First-principles data

r2SCAN gives Au2Ni3Sn2 [R-3m] an average volume per atom of 16 Å^3/atom.